DFT results

The reaction SiH2Br2(g) → SiH2Br* + Br* (dissociative adsorption) at the two atoms of one dimer (bare Si and bare Si) on Cl-terminated Si(001)-2×1 (except at the reaction site) (2.36 nm² cell) was studied in r²SCAN+rVV10, where its vibrational zero-point contribution to the energy barrier from the adsorbed state equals -0.01 eV, its zero-point energy correction to the transition-state energy relative to the separated reactants equals 0.00 eV, its ΔZPE of adsorption prior to reaction equals 0.01 eV and its zero-point correction to the reaction energy (from the separated reactants to the product) equals 0.04 eV.

The etch step (*O)3SiCl + HF(g) + HF(g) → (*O)3SiF + HCl(g) + HF(g) (HF replacing Cl, with a second HF as the proton's relay) on α-cristobalite SiO2(101) surface with a coverage of 4.9 Cl/nm² (1.63 nm² cell) was studied in r²SCAN+rVV10, where its zero-point energy term ΔZPE in the reaction barrier from the adsorbed state equals -0.07 eV, its ZPE correction to the transition-state energy relative to the separated reactants equals 0.06 eV, its vibrational zero-point term in the energy of co-adsorption of both unreacted molecules equals 0.13 eV and its ΔE_ZPE (separated reactants → separated products) equals -0.03 eV.

Within r²SCAN+rVV10, the reaction AsH3(g) → AsH2* + H* (dissociative adsorption) at the two atoms of one dimer (bare Si and bare Si) on clean Si0.5Ge0.5(001)-2×1, strained to the lattice of Si (−2.0%) (2.36 nm² cell) (remark: one random arrangement of the alloy) is found to have a ZPE shift of the forward reaction barrier, from the adsorbed state of -0.08 eV, a zero-point energy correction to the transition-state energy relative to the separated reactants of -0.01 eV, a zero-point vibrational energy (ZPVE) correction to the adsorption energy of the reactant before it reacts of 0.07 eV and a ZPE contribution to the overall reaction energy, from the separated reactants to the product of 0.06 eV.